Calculated properties

Crystal  Space group  Case  Method  Index of refraction n(λ → ∞) at the independent-particle level  Long-wavelength birefringence in the independent-particle approximation  expt.
SrTa₆O₁₆  Cm  gap: own, wavelength: 589, thickness: 500  r2SCAN with independent particles and r2SCANh's gap, at long wavelengths  2.14  0.201  -
jacobsite (MnFe₂O₄)  -  gap: HSE06, wavelength: 589, thickness: 30  r2SCAN+U with independent particles and HSE06's gap, at long wavelengths  2.31  0.000  refractive index = 2.3 (jacobsite, at 589 nm)
SnTe  Pnma  gap: HSE06, wavelength: 589, thickness: 500  r2SCAN+rVV10 with independent particles and HSE06's gap, at long wavelengths  4.424  0.562  SnTe (rock salt, Fm-3m): refractive index = 6.5 (300 K)
BaYCuS₃  Cmcm  gap: HSE06, wavelength: 589, thickness: 500  r2SCAN with independent particles and HSE06's gap, at long wavelengths  2.401  0.075  -
LiSiBO₄  I-4  gap: HSE06, wavelength: 589, thickness: 500  r2SCAN+rVV10 with independent particles and HSE06's gap, at long wavelengths  1.593  0.002  -
BaY₂(SeO₃)₄  P-1  gap: HSE06, wavelength: 589, thickness: 500  r2SCAN with independent particles and HSE06's gap, at long wavelengths  1.756  0.102  -
Ba₂HoTaO₆  I4/m  gap: HSE06, wavelength: 589, thickness: 500  r2SCAN with independent particles and HSE06's gap, at long wavelengths  2.01  0.005  -
CdSc₂S₄  Fd-3m  gap: HSE06, wavelength: 589, thickness: 500  r2SCAN with independent particles and HSE06's gap, at long wavelengths  2.48  0.000  -
CaFe2O4-type SrIn₂O₄  -  gap: G0W0, wavelength: 589, thickness: 500  r2SCAN with independent particles and G0W0's gap, at long wavelengths  1.942  0.031  -
Sr₆HfO₈  Fm-3m  gap: G0W0, wavelength: 193, thickness: 500  r2SCAN with independent particles and G0W0's gap, at long wavelengths  1.77  0.000  -
NiGeTeO₆  P4₂nm  gap: HSE06, wavelength: 413, thickness: 200  r2SCAN+U with independent particles and HSE06's gap, at long wavelengths  2.02  0.089  -
Cu2Ga2Te3S  C2  gap: own, wavelength: 589, thickness: 500  r2SCAN with independent particles and HSEsol's gap, at long wavelengths  3.049  0.031  -
CsFeSiO₄  Pna2₁  gap: HSE06, wavelength: 589, thickness: 500  r2SCAN with independent particles and HSE06's gap, at long wavelengths  1.68  0.011  -
Pb₂(BO₃)Br  P321  gap: own, wavelength: 589, thickness: 500  r2SCAN with independent particles and r2SCAN's gap, at long wavelengths  2.06  0.022  -
BaZnOS  Cmcm  gap: HSE06, wavelength: 589, thickness: 500  r2SCAN with independent particles and HSE06's gap, at long wavelengths  2.14  0.150  -
Fe₉O₁₀  P-1  gap: own, wavelength: 633, thickness: 200  r2SCAN+U with independent particles and r2SCAN+U's gap, at long wavelengths  2.40  0.241  -